Ag2PbGeO4 [P-3m1], at 6 GPa by DFT (LDA) -> unit-cell edge length a 3.156 Å, lattice parameter c 12.73 Å, crystallographic density Dx 8.461 g/cc, average nearest-neighbor distance 2.044 Å, distance from germanium to the closest atom in its first coordination shell 2.050 Å, maximum distance from Ge to its first-shell neighbors 2.050 Å
Pb3CdSSe3 [R3m], +1% isotropic strain within the (0001) plane by DFT-PBEsol -> unit-cell edge length a 4.244 Å, lattice parameter c 40.53 Å, crystallographic density Dx 7.904 g/cc, average nearest-neighbor distance 2.940 Å, distance from cadmium to the closest atom in its first coordination shell 2.861 Å, maximum distance from Cd to its first-shell neighbors 2.861 Å
LiMg2Pt [Fm-3m], -1% biaxial strain in the (111) plane by DFT-PBE -> unit-cell edge length a 6.392 Å, crystallographic density Dx 6.375 g/cc, average nearest-neighbor distance 2.758 Å, distance from lithium to the closest atom in its first coordination shell 2.758 Å, maximum distance from Li to its first-shell neighbors 2.796 Å, (111) out-of-plane strain 0.488 %
Ge7Si5 [Cm] by DFT (r2SCAN) -> unit-cell edge length a 17.15 Å, lattice constant b 3.937 Å, lattice parameter c 7.876 Å, crystallographic density Dx 4.163 g/cc, average nearest-neighbor distance 2.388 Å, ∠(a, c) of the conventional cell 103.3 °